Simulation summary

- Al₃In₂N₇Sc₂ (space group R3m): PBEsol average electron effective mass 0.52 m_e
- ZnSiO₃ (zinc metasilicate) (space group Imm2), +2% biaxial strain in the (010) plane, other dimensions held: PBEsol+D3 theoretical lowest direct band-gap energy E_dir 2.377 eV
- C₄Hf₅Ta (space group P3̄m1): PBE (remark: doubtful: the k-mesh, or the interpolation on it, may be too coarse) DOS within ~0.2 eV of E_F 0.362 states/eV per atom
- AlSe₄V, nanosheet: PBEsol ΔH_f -0.59 eV/atom
- TaWSSe3 (space group P3m1), +2.25% biaxial strain in the (0001) plane: PBE+D3(BJ) volume per atom 20.7 A^3/atom
- InAlO3 (space group R32), -3.6% biaxial strain in the (10-10) plane, other dimensions held: HSE06@PBE theoretical lowest direct band-gap energy E_dir 4.820 eV
- Mo₃ReS₈ (space group Imm2), +2% biaxial strain in the (010) plane: rev-vdW-DF2 DOS within ~0.4 eV of E_F 0.332 states/eV per atom, E_strain 8.632 meV/atom, average in-plane stress (tensile positive) 3.886 GPa
- orthorhombic perovskite NbO₃Sr, +3.6% shear strain between [010] and [100]: PBE average nearest-neighbour interatomic distance 2.163 Å, d_min(Sr–first shell) 2.669 Å, maximum first-shell bond length around strontium 3.167 Å
- Mg₄OSb₂ (space group I4/mmm): SevenNet-l3i5 (machine-learned potential) Hill shear modulus 22.23 GPa, modulus of elasticity (Hill average) 59.95 GPa, elastic modulus C11 101.0 GPa, elastic modulus C12 45.65 GPa, elastic modulus C13 51.45 GPa, elastic modulus C33 92.92 GPa
- C₂SiSn₃ (space group P3m1), at 2 GPa: rVV10 relative volume change -3.828 %
- alpha-caustic soda, +5.4% shear strain between [100] and [010]: PBE average nearest-neighbour interatomic distance 1.426 Å, d_min(O–first shell) 0.973 Å, maximum first-shell bond length around oxygen 0.973 Å
- O₄TiW (space group Pmn2₁), -2% biaxial strain in the (001) plane: PET-OMAD-S (machine-learned potential) volume per atom 10.6 A^3/atom
- CuNiPdSn (space group F4̄3m), at 2.5 GPa: SCAN volume per atom 14.0 A^3/atom
- half-Heusler NiSbSc (space group F4̄3m): AM05 (remark: without LO-TO splitting) highest Γ-point phonon frequency 259 cm^-1
- potassium trifluoromagnesate fluoroperovskite: PBE0@PBE theoretical bandgap energy 9.99 eV
- GeHfO₈SiTi (space group I4̄m2), at 20 GPa: GLLB-SC theoretical lowest direct band-gap energy E_dir 4.143 eV